r2SCAN+rVV10 on r2SCAN geometries predicts that the recoil ejection of H from the surface of (2×1)-reconstructed germanium (100) surface with one hydrogen atom bonded to each dimer atom (kicked atom H, the highest in the slab, with 1 H-Ge bond to the surface, launched at 50° to the outward surface normal, azimuth random among open directions, cell area 1.28 nm², 0 K) (remark: the same calculation in r2SCAN missed its lab check on differences between elements' cohesive energies) has a neutral H removal energy at frozen geometry of 3.17 eV.
r2SCAN+rVV10 on r2SCAN geometries predicts that the recoil ejection of NH3 from the surface of aminated monoclinic HfO2(001), with 3.8 bridging NH2 and 3.8 bridging OH per nm², then modified (added HF: 5.7 per nm²) (NH3 kicked as a whole along the outward surface normal, no covalent bonds to the surface, N 0.73 Å below the highest atom, 1.06 nm² cell, 0 K) (remark: not checked against measurements) has a single-point removal energy of neutral NH3 with no geometry optimization of 0.80 eV.
PBEsol on r2SCAN geometries predicts that the recoil ejection of NH2 from the surface of GaN(10-10) with every top-layer Ga capped by one NH2 group and every top-layer N capped by one H (COM kick to NH2 along the outward normal, 1 N-Ga bond to slab, group's N at depth 0.73 Å from topmost atom, A_cell = 0.99 nm², T = 0 K) (remark: not checked against measurements) has a single-point removal energy of neutral NH2 with no geometry optimization of 4.24 eV.
DFT-r2SCAN predicts that the recoil ejection of SiO from the surface of oxygen-modified β-Si3N4(10-10) (formerly bare, 2 N substituted by 3 O, 0.8 per nm²) (SiO with its shared ligands kicked outward normal to the surface, its Si bonded to 3 surface N atoms and its O atoms making 1 bonds to surface Si, Si 1.21 Å under the uppermost atom, 1.32 nm², 0 K) (remark: not checked against measurements) has a single-point removal energy of neutral SiO with no geometry optimization of 12.02 eV.
HSE06 on r2SCAN geometries predicts that the recoil ejection of Mg from the surface of hydroxylated MgO(111), with 13.1 bridging OH per nm² (T = 0 K, cell area A = 0.91 nm², outward recoil ⊥ surface, Mg bound to 6 substrate O atoms, height −2.02 Å relative to the topmost atom) (remark: not checked against measurements) has a neutral Mg removal energy at frozen geometry of 12.64 eV.
r2SCAN+rVV10 on r2SCAN geometries predicts that the recoil ejection of F from the surface of clean Mo(100) + 15.2 F/nm² (T = 0 K, cell area A = 0.79 nm², outward recoil ⊥ surface, outermost F bound to 2 substrate Mo atoms) (remark: the same calculation in r2SCAN missed its lab check on differences between elements' cohesive energies) has a neutral F removal energy at frozen geometry of 4.82 eV.
DFT-r2SCAN gives the recoil ejection of H from the surface of non-crystalline SiO2 with free OH, rearranged, then with added HF at an areal density of 5.5 nm⁻² (kick along the outward normal to the H atom and not to its ligands, which has 1 H-F bond to the surface or its ligands and lies 2.42 Å below the highest atom, 1.45 nm² cell at 0 K) (remark: not checked against measurements; a learned potential made the glass) a neutral H removal energy at frozen geometry of 6.04 eV.
PBEsol on r2SCAN geometries predicts that the recoil ejection of Mo from the surface of ML MoS2:Cl (Cl in place of S, 1.4 per nm²) (surface-normal outward recoil, Mo with 5 Mo-S / 1 Mo-Cl bonds to the surface, 1.77 Å below the topmost atom, lateral cell 1.40 nm², 0 K) (remark: not checked against measurements) has a neutral Mo removal energy at frozen geometry of 12.73 eV.